When ScAl3N4 [P3m1] (+0.5% biaxial strain in the (0001) plane) is calculated with DFT-r2SCAN, the energy relative to the unstrained cell is 0.591 meV/atom and the mean in-plane stress, positive in tension is 1.801 GPa.

When barium zirconium sulfide [Cmmm] is calculated with r2SCAN+SOC (remark: doubtful), the mean electron effective mass is 0.33 m_e.

When diniobium nitride [R-3m] is calculated with DFT-PBEsol, the density of states within about 0.2 eV of the Fermi level is 0.651 states/eV per atom, the mean Fermi velocity is 4.413 10⁵ m/s, the Drude plasma energy (mean over directions) is 5.329 eV, the Drude plasma energy (in the basal plane) is 5.300 eV, the Drude plasma energy (along c) is 5.387 eV and the resistivity times mean free path, ρλ (mean over directions) is 8.742 10⁻¹⁶ Ω m².

When Al1 Co2 Cu1 [Fm-3m] is calculated with DFT-HSE06 (remark: doubtful), the shear modulus (Hill average) is 60.14 GPa, the Young's modulus (Hill average) is 154.0 GPa, the elastic constant C11 is 156.2 GPa, the elastic constant C12 is 97.39 GPa, the elastic constant C44 is 96.77 GPa and the Poisson's ratio (Hill average) is 0.281.